| formula | system | theory | remark | result |
|---|---|---|---|---|
| film of orthorhombic InGaN₂(100) [wurtzite (11-20)] on double perovskite Ca₃WO₆(001) | - | r2SCAN+rVV10 with HSE06 band edges | - | valence band lineup (InGaN₂ measured from Ca₃WO₆) 2.53 eV; conduction band lineup (InGaN₂ measured from Ca₃WO₆) -0.49 eV |
| film of tetragonal WO₃(001) on anosovite-type Ta₃N₅(110) | - | r2SCAN+rVV10 with HSE06 band edges | - | valence band lineup (WO₃ measured from Ta₃N₅) -1.90 eV; conduction band lineup (WO₃ measured from Ta₃N₅) -2.47 eV |
| interface between amorphous Si₀.₈Mg₀.₂O₁.₈ and 4H-SiC | - | dielectric-dependent PBE0 | a learned potential made the glass | calculated band-gap energy of the gate insulator 8.707 eV |
| Ru(0001) on KBr(001) (rock salt structure) | - | r2SCAN+rVV10 | this method failed a lab check: a work of adhesion's change between two substrates | work of interfacial separation per unit area 0.54 J/m²; work of adhesion (lesser of the work of separation and twice the metal surface energy) 0.54 J/m²; Young's contact angle 147 deg |
| tetragonal MoSi₂(110)/cubic GaAs(110) stack | - | r2SCAN+rVV10 | - | closest atomic contact across the interface 2.39 Å; interfacial dipole -0.56 eV |
| L12 VRh₃(100)/orthorhombic Cd₂GeAs₄(001) stack | - | r2SCAN+rVV10 | - | closest atomic contact across the interface 2.44 Å; interfacial dipole 0.74 eV |
| TaIr on CdZnTe2(110) | - | DFT (r2SCAN) | - | interfacial energy 1.44 J/m² |
| film of tetragonal AgLaOS(103) on trigonal AgScSe₂(10-14) | - | r2SCAN+rVV10 with HSE06 band edges | - | valence band lineup (AgLaOS measured from AgScSe₂) -0.83 eV; conduction band lineup (AgLaOS measured from AgScSe₂) 0.21 eV |
| Al-terminated Ti₂AlN(0001) (211 MAX structure) with a Mo(110) overlayer | - | r2SCAN+rVV10 | - | metal–substrate distance 2.18 Å |
| crystalline MoZr/amorphous ZrO₂ gate stack, with 7 O/nm² at the interface | - | DFT (r2SCAN) | a learned potential made the glass; this method failed its lab check | WF_eff 3.774 eV |
| hexagonal MoP(10-10)/trirutile MgSb₂O₆(100) interface | - | r2SCAN+rVV10 with HSE06 band edges | this method failed a lab check: a barrier's change between two metals on one substrate | n-type Schottky barrier height 0.00 eV; p-type Schottky barrier height 3.27 eV |
| chalcopyrite-type ZnSnSb₂(110)/tetragonal CdZnTe₂(112) [zincblende (110)] stack, coincidence cell 2 | - | r2SCAN+rVV10 | - | interface separation work (W_sep) 0.98 J/m²; minimum atom–atom separation across the interface 2.60 Å; interfacial dipole -0.03 eV |
| LaₓY₁₋ₓScO₃ (x = 0.5)/Ba₀.₅Sr₀.₅Zr₀.₅Ge₀.₅O₃ on La₀.₅Y₀.₅ScO₃(001) | - | a dielectric-dependent hybrid + SOC | - | valence band lineup (La₀.₅Y₀.₅ScO₃ measured from Ba₀.₅Sr₀.₅Zr₀.₅Ge₀.₅O₃) 0.354 eV; calculated Eg(La₀.₅Y₀.₅ScO₃) 6.313 eV; calculated Eg(Ba₀.₅Sr₀.₅Zr₀.₅Ge₀.₅O₃) 6.352 eV |
| monoclinic Cu₂SiSe₃(010)/cubic InAs(110) stack | - | r2SCAN+rVV10 | - | interface separation energy 0.49 J/m²; closest atomic contact across the interface 2.38 Å; interfacial dipole 0.30 eV |
| hexagonal C(0001)/rhombohedral AlF₃(0001) stack | - | r2SCAN+rVV10 | - | closest atomic contact across the interface 3.02 Å; interfacial dipole -0.17 eV |
| H-phase Ti₂AlN(0001)/rhombohedral KTbS₂(0001) stack | - | r2SCAN+rVV10 | this method failed a lab check: work of separation | interface separation energy 0.32 J/m² |
| Ga-for-Si substitution at the graded interface of SiO₂ with (110)-oriented Si | at a coverage of 1.59 × 10¹⁴ atoms cm⁻² | DFT (r2SCAN) | includes band bending; an idealized interface; this method failed its lab check | electron potential energy step due to the dopant, SiO₂ side minus Si side 0.31 eV |
| cubic Rb₂Te(111)/cubic MgRh₂O₄(111) stack | - | r2SCAN+rVV10 | - | interface separation energy 1.25 J/m²; closest atomic contact across the interface 2.65 Å; interfacial dipole -1.55 eV |
| F-43m AlSb(110) on F-43m CdSe(110) | - | r2SCAN+rVV10 with dielectric-dependent hybrid r2SCAN band edges | this method missed its lab check | conduction band lineup (AlSb measured from CdSe) 1.29 eV |
| bcc Cr(110)/tetragonal ZnSnP₂(110) stack | - | r2SCAN+rVV10 | - | closest atomic contact across the interface 2.34 Å; interfacial dipole 0.77 eV |
| Pnma Cr3C2(001) on Pm-3m LaMg(100) | - | r2SCAN+rVV10 | - | interface separation energy 2.73 J/m²; closest atomic contact across the interface 2.57 Å; Φ(Cr₃C₂) − Φ(LaMg) 2.18 eV |
| Ga₂O₃(100) (β-gallia structure) with a Cu₃Au(111) overlayer | - | r2SCAN+rVV10 with HSE06 band edges | - | n-type Schottky barrier height 0.78 eV |
| PtTeSe/WS₂ vdW heterojunction | - | r2SCAN+rVV10 | - | interlayer binding energy 16.00 meV Å⁻²; d_int 3.403 Å; interfacial dipole 0.055 eV |
| hexagonal TaSi₂(10-10)/tetragonal CaMoO₄(112) interface | - | r2SCAN+rVV10 with HSE06 band edges | this method failed a lab check: a barrier's change between two metals on one substrate | n-type Schottky barrier height 0.42 eV; p-type Schottky barrier height 4.40 eV |
| KTaO₃/BaTiO₃ on SrTiO₃(001) | - | a dielectric-dependent hybrid + SOC | this method failed a lab check: barrier for electrons | conduction band lineup (BaTiO₃ measured from KTaO₃) -0.109 eV |
| cubic LaTe(100)/tetragonal Cu₂ZnGeSe₄(001) stack | - | r2SCAN+rVV10 | this method failed a lab check: work of separation | interface separation energy 1.49 J/m² |
| cubic VN(100)/orthorhombic Sr₂Ta₂O₇(010) interface | - | r2SCAN+rVV10 with HSE06 band edges | this method failed a lab check: a barrier's change between two metals on one substrate | n-type Schottky barrier height 0.00 eV; p-type Schottky barrier height 4.36 eV |
| cubic FeRh(110)/cubic TiNiSn(110) interface | - | r2SCAN+rVV10 with HSE06 band edges | this method failed a lab check: a barrier's change between two metals on one substrate | n-type Schottky barrier height -0.03 eV; p-type Schottky barrier height 0.63 eV |
| crystalline W on amorphous Al2O3 with 2 O/nm² between them | - | DFT (r2SCAN) | a learned potential made the glass; this method failed its lab check | WF_eff 4.270 eV |
| N-terminated Ta₂N(−12−11) (ε-Fe2N structure) with a Pt(111) overlayer | - | r2SCAN+rVV10 | - | metal–substrate distance 1.65 Å |
| I4/m Nb5Te4(110) on R-3m NaHoS2(10-14) | - | r2SCAN+rVV10 | - | closest atomic contact across the interface 2.76 Å; interfacial dipole 0.55 eV |
| crystalline Pd₃W/amorphous HfO₂ gate stack, with 7 O/nm² at the interface | - | DFT (r2SCAN) | a learned potential made the glass; this method failed its lab check | WF_eff 6.102 eV |